{"compound": "Nb₂MoO₆", "space_group": "P2₁/m, monoclinic", "method": "r2SCAN", "magnetic moment [μB/atom]": 0.00}
{"compound": "Ba₁₂Fe₁₄O₃₃", "space_group": "I4̄, tetragonal", "method": "r2SCAN+U", "magnetic moment [μB/atom]": 0.17}
{"compound": "ScNbO3", "space_group": "P-3m1", "method": "r2SCAN", "heat of formation [eV atom⁻¹]": -3.02}
{"compound": "Zn2ZrO4", "space_group": "Pc", "method": "r2SCAN", "atomic volume [Å³/atom]": 11.6}
{"compound": "Cs₂Co₃FeTe₄ (011)", "space_group": "P1, triclinic", "method": "r2SCAN", "surface energy γ [J/m2]": 0.20}
{"compound": "MnP-type NiSi", "space_group": "Pnma, orthorhombic", "system": "double counting: fixed, bands: pbesol, kelvin: 600", "method": "PBEsol+DMFT at 600 K with a fixed double counting", "proportion of states on the magnetic ions at the poorer edge of the DMFT band gap, defined as 0 if the gap is absent or set by a broad band [%]": 0.00}
{"compound": "RuCu3Si3", "space_group": "P1", "method": "r2SCAN", "heat of formation [eV atom⁻¹]": -0.21}
{"compound": "FeTa₃N₆", "space_group": "Pcca, orthorhombic", "method": "r2SCAN", "computed E_gap [eV]": 0.24}
{"compound": "Mn₅PtAs₂", "space_group": "I4/mcm, tetragonal", "method": "r2SCAN+rVV10", "magnetic moment [μB/atom]": 0.00}
{"compound": "Fe₂AgGe", "space_group": "P3̄, trigonal", "method": "r2SCAN", "maximum on-site magnetic moment [Bohr magnetons]": 2.73, "magnitude of the spin polarization at the Fermi level [%]": 1}
{"compound": "Sc₂Ti₂O₇", "space_group": "Amm2, orthorhombic", "method": "r2SCAN", "magnetic moment [μB/atom]": 0.00}
{"compound": "Fe₃RhAl₄", "space_group": "I4/mmm, tetragonal", "method": "r2SCAN", "density ρ [g/cc]": 6.17, "formation energy ΔEcp relative to the most competing phases [meV/atom]": 61, "cohesion energy [eV atom⁻¹]": 4.64, "density of states at the Fermi energy [per eV per atom]": 0.47}
{"compound": "CuAl₂PN₄ (010)", "space_group": "Pmn2₁, orthorhombic", "method": "r2SCAN", "surface energy γ [J/m2]": 2.09}
{"compound": "Ni₁₂AlO₂₆ (0001)", "space_group": "R3̄, rhombohedral", "method": "r2SCAN", "surface energy γ [J/m2]": 0.05}
{"compound": "CoAlCrBSe₆", "space_group": "C2/m, monoclinic", "method": "r2SCAN+rVV10", "atomic volume [Å³/atom]": 19.2}
{"compound": "ScCoNi₃As₄", "space_group": "P2₁/m, monoclinic", "method": "r2SCAN+rVV10", "atomic volume [Å³/atom]": 14.5}
{"compound": "NbPt₃Si", "space_group": "P4/mbm, tetragonal", "method": "r2SCAN", "density ρ [g/cc]": 14.88, "formation energy ΔEcp relative to the most competing phases [meV/atom]": 342, "cohesion energy [eV atom⁻¹]": 6.07, "density of states at the Fermi energy [per eV per atom]": 0.51}
{"compound": "AlMoO₃(PO₄)", "space_group": "P2₁/c, monoclinic", "method": "r2SCAN+rVV10", "density ρ [g/cc]": 3.64, "formation energy ΔEcp relative to the most competing phases [meV/atom]": 26, "cohesion energy [eV atom⁻¹]": 5.87}
{"compound": "Ge3TaSb23Se43", "space_group": "R3", "system": "scheme: MBD-FI, parts: layers", "method": "HSE06 without dispersion (on r2SCAN+rVV10's structures)", "exfoliation energy (HSE06, no vdW correction) [meV/Å^2]": -0.2}
{"compound": "AlAsO₄", "space_group": "P3₁21, trigonal", "method": "diffusion Monte Carlo on cohesion (with LDA's fixed nodes)", "DMC atomization energy per atom [eV atom⁻¹]": 5.20}
{"compound": "MnFe₆In₃GaTiO₁₈ (101̄0)", "space_group": "P312, trigonal", "method": "r2SCAN+U", "remark": "may be polar", "surface energy γ [J/m2]": 1.27}
{"compound": "orthorhombic Ca₃AsN", "method": "HSE06", "computed E_gap [eV]": 1.70}
{"compound": "LiFe4N4", "space_group": "I4/m", "method": "r2SCAN", "atomic volume [Å³/atom]": 11.2}
{"compound": "SbTe2IO12", "space_group": "P-1", "method": "HSE06", "computed Eg^dir [eV]": 2.97}
{"compound": "Cs3In5Si4O14", "space_group": "P-6m2", "method": "r2SCANh", "computed E_gap [eV]": 3.00}
{"compound": "Pt4Ge5", "space_group": "Pnma", "method": "r2SCAN", "magnetic moment [μB/atom]": 0.00}
{"compound": "CuMgAlTe₃", "space_group": "P2₁/c, monoclinic", "method": "r2SCAN+rVV10", "atomic volume [Å³/atom]": 27.2}
{"compound": "BiPO₄", "space_group": "P31m, trigonal", "method": "HSE06", "computed Eg^dir [eV]": 3.19, "computed SOC-corrected band gap [eV]": 2.20, "experiment": "BiPO4 (phase not stated): band gap 3.85 eV"}
{"compound": "PdGa₂O₅", "space_group": "C2/m, monoclinic", "method": "r2SCAN", "density ρ [g/cc]": 6.06, "formation energy ΔEcp relative to the most competing phases [meV/atom]": 9, "cohesion energy [eV atom⁻¹]": 4.46}
{"compound": "ZrTi₂C", "space_group": "P3̄m1, trigonal", "method": "r2SCAN", "heat of formation [eV atom⁻¹]": -0.53}
{"compound": "Sr₈Co₃MnGa₄As₄O₁₂", "space_group": "P4̄2m, tetragonal", "method": "PBEsol", "atomic volume [Å³/atom]": 14.7}
{"compound": "GaAsSe", "space_group": "Pm, monoclinic", "method": "r2SCAN", "modulus of rigidity [GPa]": 21, "E-modulus [GPa]": 51}